DFT results

Q: What does r2SCAN on r2SCAN+rVV10 geometries give for a surface Ru atom (bonded to O and 9 Ru, and to Br of the adsorbate; 1.1 Å below the adsorbate-free surface's top heavy atom; one of 2 alike) beside intact adsorbed TiBr4 on Ru(0001), with a quarter layer of O in hcp hollows (2×2) (coverage 0.99 per nm²) (remark: partly dissociated, with a bond stretched by over 18%; at best metastable, as a reacted form is lower; a bond of the surface opens)?
A: The ground-state partial charge on Ru from Bader analysis is 0.29 e and the Bader charge of Ru with the core hole (hole charge included) is -0.02 e.